DFT results

compound; symmetry; method; result
monoclinic Ta₂SiO₇; P2₁; DFT (PBE); calculated band gap 3.20 eV
Sr2(HSO4)2(SO4); C2/c; r²SCAN+rVV10; formation energy -2.00 eV/atom
Fe3Cr5O12; R3; r2SCAN meta-GGA; "density 5.27 g/cm³; energy above competing phases 13 meV/atom; cohesive energy 5.42 eV/atom"
tetragonal Ta₂YCsO₇; P4/mmm; r2SCAN meta-GGA; bulk modulus 85 GPa
cubic ZnRhCoFe; F4̄3m; r2SCAN meta-GGA; formation energy -0.22 eV/atom
CrTi2O4; Fd-3m; r2SCAN meta-GGA; magnetic moment 0.84 μB/atom
tetragonal TaGdBa₂O₆; -; r2SCAN meta-GGA; "energy given off on taking up solid Si 0.78 eV per Si atom; mass that the first step takes up as Si 7.3 %"
stannite SnMnCu₂Se₄; I4̄2m; r2SCAN meta-GGA; formation energy -0.49 eV/atom